* MnIr3 in P63/mmc: SCAN+rVV10 (remark: not the ground state) net magnetic moment 0.51 μB/atom